Calculated properties

When a full inhibitor layer of ethanol (bound by EtOH → C2H5O* + ½ H2) on bare cubic-phase TaN(100) with a distortion (1.54 nm² cell, 7.8 molecules per nm²) is calculated with r²SCAN+rVV10 (remark: its electronic state is in doubt), the Φ is 3.05 eV.

When a full inhibitor layer of butanethiol (bound by BuSH → C4H9S* + ½ H2) on pristine NiAl(110) (0.92 nm² cell, 6.5 molecules per nm²) is calculated with r²SCAN+rVV10, the Φ is 2.62 eV.

We ran r²SCAN+rVV10 on an inhibitor layer of (tert-butyl)(dimethylamino)dimethylsilane (bound by SiMe2(tBu)(NMe2) → SiC8H20N* + ½ H2) on clean W(110) (1.48 nm² cell, 0.7 molecules per nm²) (remark: its electronic state is in doubt) and found that its Φ is 3.79 eV.

We ran r²SCAN+rVV10 on an inhibitor layer of 1,3-diisopropylimidazol-2-ylidene (bound by IiPr → C9H15N2* + ½ H2) on pristine TiN(100) (1.78 nm² cell, 0.6 molecules per nm²) (remark: its electronic state is in doubt) and found that its Φ is 2.49 eV.

We ran r²SCAN+rVV10 on a full inhibitor layer of diethyl disulfide (bound by Et2S2 → 2 C2H5S*) on bare Cu(111) (1.48 nm² cell, 2.7 molecules per nm²) and found that its Φ is 3.31 eV.

When an inhibitor layer of butanethiol (bound by BuSH → C4H9S* + ½ H2) on Ru(0001), with a full layer of H in fcc hollows (1.57 nm² cell, 0.6 molecules per nm²) is calculated with r²SCAN+rVV10 (remark: this layer may not form), the Φ is 4.56 eV.

We ran r²SCAN+rVV10 on an inhibitor layer of benzenethiol (bound by PhSH → C6H5S* + ½ H2) on clean Mo(110) (1.54 nm² cell, 0.7 molecules per nm²) and found that its Φ is 4.27 eV.

When a full inhibitor layer of butanethiol (bound by BuSH → C4H9S* + ½ H2) on bare Rh(111) (0.99 nm² cell, 7.0 molecules per nm²) is calculated with r²SCAN+rVV10, the Φ is 3.04 eV.

When a full inhibitor layer of (dimethylamino)trimethylsilane (bound by SiMe3(NMe2) → SiC5H14N* + ½ H2) on bare Ir(111) (1.59 nm² cell, 1.9 molecules per nm²) is calculated with r²SCAN+rVV10, the Φ is 3.51 eV.